Simulation summary

Within r²SCAN+rVV10, Ag3Cs3Sb2 (No. 166) is found to have a crystallographic density Dx of 5.54 g/cc, a decomposition energy ΔEd (compound minus competing phases) of -13 meV/atom and an energy of cohesion of 2.60 eV per atom.
Cs4MoO5 (No. 79) was studied in r²SCAN, where its crystallographic density Dx equals 5.04 g/cc, its decomposition energy ΔEd (compound minus competing phases) equals 21 meV/atom and its energy of cohesion equals 4.22 eV per atom.
Within r²SCAN, Ba2F6Mg (No. 225) is found to have a crystallographic density Dx of 5.16 g/cc, a decomposition energy ΔEd (compound minus competing phases) of 64 meV/atom and an energy of cohesion of 5.24 eV per atom.
Within r²SCAN+rVV10, Y2CBr2 (R-3m) is found to have a crystallographic density Dx of 4.92 g/cc, a decomposition energy ΔEd (compound minus competing phases) of -32 meV/atom and an energy of cohesion of 5.43 eV per atom.
Ba2FeNbO6 (P4/mmm) was studied in r²SCAN, where its crystallographic density Dx equals 6.43 g/cc and its decomposition energy ΔEd (compound minus competing phases) equals 9 meV/atom.
BLaNRu (No. 129) was studied in r²SCAN, where its crystallographic density Dx equals 7.81 g/cc, its decomposition energy ΔEd (compound minus competing phases) equals 14 meV/atom and its electronic DOS g(EF) equals 0.46 per eV per atom.
When LaH3 (Fm-3m) is measured, the density is 5.36 g/cm³ (face-centred cubic). lanthanum(III) hydride (LaH3) (No. 225) was studied in r²SCAN+rVV10, where its crystallographic density Dx equals 5.50 g/cc and its energy of cohesion equals 3.51 eV per atom.
Within r²SCAN+rVV10, CN3ReSi2 (No. 160) is found to have a crystallographic density Dx of 6.79 g/cc, a decomposition energy ΔEd (compound minus competing phases) of 187 meV/atom and an energy of cohesion of 6.41 eV per atom.
As measured, K2Si4O9 (phase not stated) has a density of 2.335 g/cm³. Within r²SCAN+rVV10, wadeite-type potassium tetrasilicate is found to have a crystallographic density Dx of 3.11 g/cc, a decomposition energy ΔEd (compound minus competing phases) of -20 meV/atom and an energy of cohesion of 6.03 eV per atom.
Within vdW-DF-cx, BiBrF2 (No. 59) is found to have a crystallographic density Dx of 6.10 g/cc.
SrHgPb (P63mc) was studied in r²SCAN, where its crystallographic density Dx equals 8.99 g/cc, its decomposition energy ΔEd (compound minus competing phases) equals -41 meV/atom, its energy of cohesion equals 2.28 eV per atom and its electronic DOS g(EF) equals 0.12 per eV per atom.
AlLu2Mn3 (No. 166) was studied in r²SCAN, where its crystallographic density Dx equals 7.91 g/cc, its decomposition energy ΔEd (compound minus competing phases) equals -5 meV/atom, its energy of cohesion equals 3.91 eV per atom and its electronic DOS g(EF) equals 0.83 per eV per atom.
Within r²SCAN, NaHgF3 (R3c) is found to have a crystallographic density Dx of 6.34 g/cc, a decomposition energy ΔEd (compound minus competing phases) of 14 meV/atom and an energy of cohesion of 2.97 eV per atom.
Within r²SCAN, MgPt (P4/mmm) is found to have a crystallographic density Dx of 11.79 g/cc, an energy of cohesion of 4.61 eV per atom and an electronic DOS g(EF) of 0.20 per eV per atom.
Within r²SCAN, lead chlorobromide (PbBrCl) (No. 216) is found to have a crystallographic density Dx of 5.75 g/cc and a decomposition energy ΔEd (compound minus competing phases) of 45 meV/atom.
Within r²SCAN, In3Zr (No. 221) is found to have a crystallographic density Dx of 8.07 g/cc, a decomposition energy ΔEd (compound minus competing phases) of 56 meV/atom, an energy of cohesion of 3.50 eV per atom and an electronic DOS g(EF) of 0.49 per eV per atom.
O3RaTa (No. 221) was studied in r²SCAN, where its crystallographic density Dx equals 10.68 g/cc, its decomposition energy ΔEd (compound minus competing phases) equals 59 meV/atom, its energy of cohesion equals 6.62 eV per atom and its electronic DOS g(EF) equals 0.24 per eV per atom.
HgCdSiTe4 (I-4) was studied in r²SCAN+rVV10, where its crystallographic density Dx equals 5.99 g/cc and its energy of cohesion equals 2.64 eV per atom.
Within r²SCAN+rVV10, LiIn3Bi (I4mm) is found to have a crystallographic density Dx of 7.50 g/cc, a decomposition energy ΔEd (compound minus competing phases) of 63 meV/atom, an energy of cohesion of 2.54 eV per atom and an electronic DOS g(EF) of 0.39 per eV per atom.
Within r²SCAN, Ca3PbSn2 (No. 123) is found to have a crystallographic density Dx of 5.52 g/cc, a decomposition energy ΔEd (compound minus competing phases) of 43 meV/atom, an energy of cohesion of 3.27 eV per atom and an electronic DOS g(EF) of 0.31 per eV per atom.
Within r²SCAN+rVV10, GeBrF (P212121) is found to have a crystallographic density Dx of 4.16 g/cc, a decomposition energy ΔEd (compound minus competing phases) of 22 meV/atom and an energy of cohesion of 3.51 eV per atom.
Within r²SCAN, Cd2O4Pb (No. 55) is found to have a crystallographic density Dx of 8.78 g/cc, a decomposition energy ΔEd (compound minus competing phases) of -14 meV/atom and an energy of cohesion of 3.51 eV per atom.
BFO3Sn2 (No. 150) was studied in r²SCAN+rVV10, where its crystallographic density Dx equals 5.53 g/cc and its energy of cohesion equals 5.26 eV per atom.
MnF4 (P43212) was studied in r²SCAN+U, where its crystallographic density Dx equals 1.87 g/cc and its decomposition energy ΔEd (compound minus competing phases) equals 23 meV/atom.
BaSe4Tm2 (No. 62) was studied in r²SCAN+rVV10, where its crystallographic density Dx equals 6.77 g/cc and its decomposition energy ΔEd (compound minus competing phases) equals -69 meV/atom.
Ni5P4Ti3 (No. 6) was studied in r²SCAN, where its crystallographic density Dx equals 6.47 g/cc, its decomposition energy ΔEd (compound minus competing phases) equals 7 meV/atom, its energy of cohesion equals 5.21 eV per atom and its electronic DOS g(EF) equals 0.46 per eV per atom.
Sc4N3H (R-3m) was studied in r²SCAN, where its crystallographic density Dx equals 4.01 g/cc, its energy of cohesion equals 5.83 eV per atom and its electronic DOS g(EF) equals 0.187 per eV per atom.
CaBeSi (P-6m2) was studied in r²SCAN, where its crystallographic density Dx equals 2.24 g/cc and its electronic DOS g(EF) equals 0.35 per eV per atom.
Within r²SCAN, AlBeRe2 (No. 99) is found to have a crystallographic density Dx of 13.04 g/cc, a decomposition energy ΔEd (compound minus competing phases) of 87 meV/atom, an energy of cohesion of 5.89 eV per atom and an electronic DOS g(EF) of 0.33 per eV per atom.
In the lab, MoO3 (orthorhombic, Pnma) shows a density of 4.6 g/cm³ and a cohesive energy of 2136 kJ/mol (atomization energy at 0 K). Within r²SCAN+rVV10, molybdic oxide (MoO3) (No. 7) is found to have a crystallographic density Dx of 4.62 g/cc, a decomposition energy ΔEd (compound minus competing phases) of 17 meV/atom and an energy of cohesion of 5.71 eV per atom.
NbO6VZn (No. 8) was studied in r²SCAN, where its crystallographic density Dx equals 4.85 g/cc, its decomposition energy ΔEd (compound minus competing phases) equals 56 meV/atom and its energy of cohesion equals 5.74 eV per atom.
Within r²SCAN+rVV10, MgSnF4 (C2/c) is found to have a crystallographic density Dx of 4.77 g/cc, a decomposition energy ΔEd (compound minus competing phases) of 23 meV/atom and an energy of cohesion of 4.60 eV per atom.